Computed values

Co2Ni2GeSi3 in Amm2 by MACE-MPA-0 (machine-learned potential) (remark: doubtful: it relaxed to a cell whose proportions differ from the given one's by over 8%) → ΔH_mix relative to Ni4GeSi3 (Amm2) and Co4GeSi3 (Amm2) -14.49 meV/atom